First-principles data

Cu6PtCo5 (space group P-62m) / r2SCAN / density of states within about 0.4 eV of the Fermi energy: 0.632 states/eV per atom / spin polarisation near the Fermi level: -53.42 % / Hill shear modulus: 66.98 GPa / isotropic Young's modulus in the Voigt–Reuss–Hill (VRH) scheme: 178.8 GPa / frequency of the highest optical mode at Γ in the computed cell: 261.4 1/cm / maximum local spin moment: 1.994 μ_B
MgNi2In (space group P4/mmm) / PET-OMat-S (machine-learned potential) / volume: 14.7 Å^3/atom